r²SCAN gives IrMgPt6 (Fm-3m, No. 225) a ΔEf of -0.32 eV/atom. LDA gives AuCuI4K2 (Fmm2, No. 42) (compare: mixture) a DFT-LDA atomic volume of 33.97 Å³ per atom and a LDA-calculated formation enthalpy ΔHf at 0 K of -0.714 eV/atom. r²SCAN+rVV10 predicts that GaPa2Sb3 (P-4m2, No. 115) has a mean atomic volume of 25.8 Å³ per atom. r²SCAN+D4 gives AsNTeO7 (C2) a density ρ of 4.16 g cm⁻³ and an E_hull (compound itself excluded from the hull) of 83 meV/atom. r²SCAN+rVV10 gives KSnCl3 (R3c) a density ρ of 2.70 g cm⁻³, an E_hull (compound itself excluded from the hull) of 47 meV/atom and an atomisation energy per atom of 3.29 eV/atom. r²SCAN predicts that an Ac3Cu2Ge4(310) slab (C2/m, No. 12) has a surface energy γ of 0.93 J/m^2. linear response in PBEsol predicts that GaMg2Tl (Fm-3m, No. 225) has an electron-phonon mass enhancement parameter λ of 0.76. r²SCAN gives anhydrous potassium alum (R-3, No. 148) a magnetic moment per atom of 0.00 μB per atom. r²SCAN+rVV10 gives Cd2CsCuTe3 (Ama2, No. 40) (remark: without LO-TO splitting) a highest phonon wavenumber at q = 0 (without LO–TO splitting) of 190 cm^-1. an optimally tuned hybrid (PBE-based, with a spin-orbit correction) gives Bi2Cl3NaO2 (I4/mmm, No. 139) a computed Eg^dir − Eg (optimally tuned hybrid) of 0.00 eV. r²SCAN predicts that elpasolite Cs2NaBiF6 (Fm-3m) has a density ρ of 5.29 g cm⁻³, an E_hull (compound itself excluded from the hull) of -18 meV/atom and an atomisation energy per atom of 3.86 eV/atom. r²SCAN predicts that CdCsCuS2 (Cm, No. 8) has a ΔEf of -0.85 eV/atom. r²SCAN+rVV10 predicts that Na2Nb3O9Rb (P3c1, No. 158) has a density ρ of 4.88 g cm⁻³, an E_hull (compound itself excluded from the hull) of 25 meV/atom and an atomisation energy per atom of 6.02 eV/atom. HSE06 predicts that BaHfP2 (R-3m, No. 166) has a density ρ of 6.41 g cm⁻³ and an E_hull (compound itself excluded from the hull) of 28 meV/atom. r²SCAN predicts that Li2TiWO6 (Pnn2) has a mean atomic volume of 10.4 Å³ per atom. r²SCAN gives B2TaTi (P-1, No. 2) (no spin) a density ρ of 9.54 g cm⁻³, an atomisation energy per atom of 7.14 eV/atom and a D(EF) of 0.339 per eV per atom.